Computed values

GeTi4C4Sn in I-4 by DFT (PBEsol) (remark: doubtful) => hole effective mass (harmonic mean over directions) 0.512 m_0